First-principles data

Crystal & Space group & Functional & Remark & Result \\
\hline
Cs2CuBrCl6 & I4/mmm & HLE17 & doubtful & direction-averaged hole mass m$_h$ (harmonic mean) 1.098 m0 \\
CuAgNiSn2 & P3m1 & SG4 & - & cell volume per atom 17.2 Å^3/atom \\